Simulation summary

The removal of one surface atom as ZnF2(g) on OH-terminated a-InGaZnO$_4$ with 5.2 HF/nm² adsorbed (rearranged structure) (1.16 nm² surface cell) was studied in HSE06//r2SCAN+rVV10 (remark: not checked against measurements; a rebuilt layer, which a real surface needn't reach; an upper bound; one patch of a glass that a learned potential made), where its removal energy at the easiest site found, with any ligands taken from the surface equals 2.93 eV.